Simulation summary

Calculations on the cesium tin selenide CsSnSe3 (P-1, No. 2) with Boltzmann equation in r2SCAN+rVV10 yield a share of the lattice thermal conductivity that is tunnelling between modes at 300 K by the Boltzmann equation in r2SCAN of 15.21 %, a ratio of the best direction's lattice thermal conductivity to the worst's at 300 K by the Boltzmann equation in r2SCAN of 3.38, a lattice thermal conductivity in its worst direction at 300 K by the Boltzmann equation in r2SCAN of 0.34 W/(m K), a mean width of the phonons, as a share of their frequency, at 300 K by the Boltzmann equation in r2SCAN of 3.85 % and a mean lattice thermal conductivity at 300 K by the Boltzmann equation in r2SCAN of 0.74 W/(m K). Calculations on K2Fe2O(BO3)2 (P321) with r2SCAN+U yield a calculated least direct gap of 3.34 eV. With HSE06 hybrid DFT, we obtain for the lead yttrium copper sulfide PbYCuS3 (Pnma, No. 62) a calculated least direct gap of 2.49 eV. With r2SCAN meta-GGA, we obtain for an intermetallic Sr3Pt4Cd7(010) slab (Immm, No. 71) a surface energy of 0.76 J/m².